Computed values

crystal, system, method, remark, Bader charge of Ne [e], largest displacement of an atom of the glass [Å], strain energy of the glass [eV]
amorphous SiO2 with one OH group per six Si atoms (Si36O75H6 model), "one Ne atom, at one cell's bottleneck, in a ring of 7 Si and 7 O atoms, centred 2.01 Å from the nearest atom of the undisturbed glass, closest contact Ne to H 2.16 Å, at the transition state", r²SCAN+rVV10, the glass is a bond-switching model, -0.03, 0.29, 0.16
non-crystalline ZrO2, "one Ne atom, at one cell's lowest site, centred 2.32 Å from the nearest atom of the undisturbed glass, closest contact Ne to O 2.48 Å, at rest", r²SCAN+rVV10, a learned potential made the glass, -0.05, 0.16, 0.07
organosilicate glass (SiCOH) with CH3/Si = 1 (Si22C22O33H66 model), "one Ne atom, at one cell's lowest site, centred 2.6 Å from the nearest atom of the undisturbed glass, closest contact Ne to H 2.62 Å, at rest", r²SCAN+rVV10, the glass is a bond-switching model, -0.02, 0.06, 0.00
organosilicate glass (SiCOH) with one methyl group to three Si (modelled as Si30C10O55H30), "one Ne atom, at one cell's lowest site, centred 2.57 Å from the nearest atom of the undisturbed glass, closest contact Ne to H 2.65 Å, at rest", r²SCAN+rVV10, the glass is a bond-switching model, -0.02, 0.09, 0.00